First-principles data

Within PBE+D3(BJ), a two-dimensional crystal of ordered SnS1.4Se0.6 [#8] (2-layer) is found to have a nearest-neighbor distance averaged over all atoms of 2.607 angstrom, a z_max − z_min of the atomic positions of 9.236 angstrom and an average interlayer spacing of 5.901 angstrom.